formula; system; theory; remark; result
amorphous In-Ga-Zn oxide (In:Ga:Zn = 2:3:1); "In atom (bonded to 5 O; 2.65 Å from the defect) at interstitial H (charge +1; as a hydroxyl; nearest metals Ga at 2.4 Å, Ga at 2.5 Å, In at 2.7 Å, Ga at 2.9 Å and Ga at 3.0 Å)"; LAK on r2SCAN geometries; "such values missed their lab check, which had only other elements; a learned potential made the glass"; ¹¹⁵In C_Q 251 MHz
amorphous In-Ga-Zn oxide (In:Ga:Zn = 4:1:1); "In atom (bonded to 5 O; to 6 O without the defect; 2.51 Å from the defect) at an O vacancy (charge +2; the missing O was bonded to 3 In and 2 Zn; nearest metals In at 2.3 Å, Zn at 2.5 Å, In at 2.5 Å, Zn at 2.5 Å and In at 2.6 Å)"; r²SCAN; "such values missed their lab check, which had only other elements; a learned potential made the glass; includes a lasting rearrangement of the glass"; "¹¹⁵In C_Q 185 MHz; quadrupolar asymmetry parameter ηQ 0.75"
a-In2O3; "In atom (bonded to 5 O; 3.70 Å from the defect) at interstitial H (charge +1; as a hydroxyl; nearest metals In at 2.5 Å, In at 2.6 Å, In at 2.6 Å, In at 3.0 Å and In at 3.4 Å)"; r²SCAN; "such values missed their lab check, which had only other elements; a learned potential made the glass"; "¹¹⁵In C_Q 146 MHz; quadrupolar asymmetry parameter ηQ 0.32"
amorphous In-Ga oxide (In:Ga = 2:1); In atom (bonded to 6 O at 2.07 to 2.36 Å), defect-free, quenched sample 7; r²SCAN; "such values missed their lab check, which had only other elements; a learned potential made the glass"; "¹¹⁵In C_Q 303 MHz; quadrupolar asymmetry parameter ηQ 0.82"
amorphous In-Ga oxide (In:Ga = 1:2); "In atom (bonded to 5 O and 1 H; to 5 O without the defect; 1.91 Å from the defect) at interstitial H (charge -1; as H on metal; nearest metals Ga at 1.7 Å, In at 1.9 Å, Ga at 3.1 Å, Ga at 3.2 Å and In at 3.2 Å)"; HSE06 on r2SCAN geometries; "such values missed their lab check, which had only other elements; a learned potential made the glass; usually not the lowest form at this charge; includes a lasting rearrangement of the glass"; ¹¹⁵In C_Q 135 MHz
amorphous indium zinc oxide with an atomic In:Zn ratio of 5:1; "In atom (bonded to 5 O; 2.69 Å from the defect) at interstitial H (charge -1; as a hydroxyl; nearest metals In at 2.6 Å, In at 2.6 Å, In at 2.7 Å, Zn at 2.9 Å and In at 2.9 Å)"; LAK on r2SCAN geometries; "such values missed their lab check, which had only other elements; a learned potential made the glass; it may ionize in a larger cell; metals trap two of the electrons, and in HSE06 such forms are almost never as stable as charge +1; includes a lasting rearrangement of the glass"; ¹¹⁵In C_Q 115 MHz
amorphous indium gallium zinc oxide with an atomic ratio of In:Ga:Zn = 3:2:1; In atom (bonded to 6 O at 2.10 to 2.34 Å), defect-free, quenched sample 5; r²SCAN; "such values missed their lab check, which had only other elements; a learned potential made the glass"; "¹¹⁵In C_Q 207 MHz; quadrupolar asymmetry parameter ηQ 0.49"
amorphous In-Zn oxide (In:Zn = 1:2); In atom (bonded to 5 O at 2.07 to 2.28 Å) (the higher in coupling of 2 such), defect-free, quenched sample 6; HSE06 on r2SCAN geometries; "such values missed their lab check, which had only other elements; a learned potential made the glass; the sign means little, as η is near 1"; ¹¹⁵In C_Q 297 MHz
amorphous indium gallium zinc oxide with an atomic ratio of In:Ga:Zn = 10:1:1; "In atom (bonded to 6 O; 2.99 Å from the defect) at interstitial H (charge +1; as a hydroxyl; nearest metals In at 2.8 Å, In at 2.9 Å, In at 2.9 Å, In at 3.0 Å and In at 3.0 Å)"; LAK on r2SCAN geometries; "such values missed their lab check, which had only other elements; a learned potential made the glass; includes a lasting rearrangement of the glass"; ¹¹⁵In C_Q -139 MHz
amorphous indium zinc oxide with an atomic In:Zn ratio of 2:1; In atom (bonded to 6 O at 2.07 to 2.34 Å), defect-free, quenched sample 6; HSE06 on r2SCAN geometries; "such values missed their lab check, which had only other elements; a learned potential made the glass"; ¹¹⁵In C_Q -256 MHz
amorphous indium gallium oxide with an atomic In:Ga ratio of 3:1; "In atom (bonded to 6 O; 3.89 Å from the defect) at an O vacancy holding two H (charge 0; as two H on metals; the missing O was bonded to 3 In and 1 Ga; nearest metals Ga at 2.1 Å, In at 2.2 Å, In at 2.2 Å, In at 2.3 Å and In at 3.6 Å)"; HSE06 on r2SCAN geometries; "such values missed their lab check, which had only other elements; a learned potential made the glass"; ¹¹⁵In C_Q 106 MHz
amorphous In-Ga-Zn oxide (In:Ga:Zn = 3:1:1); "In atom (with a share of the trapped electrons; neighbours O at 2.12, 2.13, 2.27 and 2.38 Å; nearest metal Ga at 2.76 Å; 1.62 Å from the defect) at an O vacancy (charge 0; the missing O was bonded to 2 In and 1 Ga; nearest metals In at 1.6 Å, Ga at 1.7 Å, In at 2.2 Å, In at 3.1 Å and Zn at 3.5 Å)"; r²SCAN; "such values missed their lab check, which had only other elements; a learned potential made the glass; the sign means little, as η is near 1"; "¹¹⁵In C_Q 307 MHz; quadrupolar asymmetry parameter ηQ 0.94"
amorphous In-Ga-Zn oxide (In:Ga:Zn = 1:4:1); "In atom (with a share of the trapped electrons; neighbours O at 2.12, 2.14 and 2.15 Å; nearest metal Ga at 2.72 Å; 3.57 Å from the defect) at interstitial H (charge -1; as a hydroxyl; nearest metals Ga at 2.5 Å, Ga at 2.5 Å, Ga at 2.7 Å, Ga at 2.9 Å and Zn at 2.9 Å)"; r²SCAN; "such values missed their lab check, which had only other elements; a learned potential made the glass; metals trap two of the electrons, and in HSE06 such forms are almost never as stable as charge +1; includes a lasting rearrangement of the glass"; "¹¹⁵In C_Q -322 MHz; quadrupolar asymmetry parameter ηQ 0.35"
amorphous indium gallium zinc oxide with an atomic ratio of In:Ga:Zn = 1:1:2; In atom (bonded to 6 O at 2.07 to 2.44 Å), defect-free, quenched sample 7; r²SCAN; "such values missed their lab check, which had only other elements; a learned potential made the glass"; "¹¹⁵In C_Q 247 MHz; quadrupolar asymmetry parameter ηQ 0.20"
non-crystalline InGaZnO4 formed by cooling at 270 kelvin per picosecond; "In atom (bonded to 6 O; 3.64 Å from the defect) at an O vacancy with one H 4.0 Å away (charge +1; as H on metal; the missing O was bonded to 1 In and 2 Zn; the metals nearest to the vacant site are Zn at 1.8 Å, In at 2.2 Å, Zn at 2.3 Å, In at 2.8 Å and Ga at 3.1 Å)"; HSE06 on r2SCAN geometries; "such values missed their lab check, which had only other elements; a learned potential made the glass; includes a lasting rearrangement of the glass; the sign means little, as η is near 1"; ¹¹⁵In C_Q -182 MHz
amorphous indium gallium oxide with an atomic In:Ga ratio of 1:1; "In atom (with a share of the trapped electrons; neighbours O at 2.13 and 2.21 Å; nearest metal Ga at 3.15 Å; 2.82 Å from the defect) at interstitial H (charge -1; as a hydroxyl; nearest metals Ga at 2.4 Å, In at 2.7 Å, In at 2.8 Å, Ga at 3.0 Å and Ga at 3.1 Å)"; HSE06 on r2SCAN geometries; "such values missed their lab check, which had only other elements; a learned potential made the glass; it may ionize in a larger cell; metals trap two of the electrons, and in HSE06 such forms are almost never as stable as charge +1"; "¹¹⁵In C_Q 374 MHz; quadrupolar asymmetry parameter ηQ 0.67"
amorphous indium gallium zinc oxide with an atomic ratio of In:Ga:Zn = 5:1:6; "In atom (bonded to 5 O; 3.52 Å from the defect) at interstitial H (charge -1; as H on metal; nearest metals Zn at 1.6 Å, In at 2.0 Å, In at 3.3 Å, In at 3.3 Å and Zn at 3.4 Å)"; HSE06 on r2SCAN geometries; "such values missed their lab check, which had only other elements; a learned potential made the glass; usually not the lowest form at this charge"; ¹¹⁵In C_Q 249 MHz
amorphous indium gallium zinc oxide with an atomic ratio of In:Ga:Zn = 2:1:1; "In atom (with a share of the trapped electrons; neighbours O at 2.16, 2.24, 2.26 and 2.27 Å; nearest metal In at 2.87 Å; 1.71 Å from the defect) at an O vacancy with one H 2.6 Å away (charge -1; as H on metal; the missing O was bonded to 3 In; the metals nearest to the vacant site are In at 1.7 Å, In at 1.8 Å, In at 2.3 Å, In at 3.1 Å and Ga at 3.4 Å)"; r²SCAN; "such values missed their lab check, which had only other elements; a learned potential made the glass; it may ionize in a larger cell; metals trap two of the electrons, and in HSE06 such forms are almost never as stable as charge +1"; "¹¹⁵In C_Q -258 MHz; quadrupolar asymmetry parameter ηQ 0.21"
amorphous indium gallium zinc oxide with an atomic ratio of In:Ga:Zn = 2:1:2; In atom (bonded to 5 O at 2.03 to 2.24 Å), defect-free, quenched sample 7; HSE06 on r2SCAN geometries; "such values missed their lab check, which had only other elements; a learned potential made the glass"; ¹¹⁵In C_Q -326 MHz
amorphous indium gallium zinc oxide with an atomic ratio of In:Ga:Zn = 5:1:3; "In atom (bonded to 5 O; 3.67 Å from the defect) at an O vacancy (charge +2; the missing O was bonded to 2 In and 1 Ga; nearest metals In at 1.4 Å, In at 2.5 Å, Zn at 2.9 Å, Ga at 3.0 Å and Zn at 3.3 Å)"; LAK on r2SCAN geometries; "such values missed their lab check, which had only other elements; a learned potential made the glass; includes a lasting rearrangement of the glass"; ¹¹⁵In C_Q 244 MHz